DFT results

DD-PBE0 on HSE06 geometries predicts that the (P$_\text{C}$–Ti$_\text{Si}$) defect complex in 4H-SiC (4H polytype, charge 0, spin 1/2, on the quasi-cubic site of C and the quasi-cubic site of Si, about Cs symmetry, nucleus: C with 4 Si at 1.87 to 1.89 Å, 4.04 Å from the atom with the most spin, mean of 2 alike) (remark: not fully relaxed) has a ¹³C isotropic hyperfine parameter a$_{iso}$ of 17.8 MHz, an anisotropic ¹³C HFC A$_{aniso}$ (A∥ = A$_{iso}$ + 2A_aniso) of 1.01 MHz and a local spin population from Voronoi analysis of 0.011 electrons.
HSE06 hybrid DFT predicts that Al on C's site next to O on C's site in C (Fd-3m) (charge 0, spin 1/2, about Cs symmetry, nucleus: C with 4 C at 1.53 to 1.55 Å, 2.32 Å from the atom with the most spin, mean of 2 alike) has a ¹³C isotropic hyperfine parameter a$_{iso}$ of 42.6 MHz, an anisotropic ¹³C HFC A$_{aniso}$ (A∥ = A$_{iso}$ + 2A_aniso) of 5.03 MHz, a local spin population from Voronoi analysis of 0.042 electrons, a spin-up minus spin-down s occupation in the atom's PAW sphere of 0.006 electrons and a PAW-sphere p spin population of the atom of 0.024 electrons.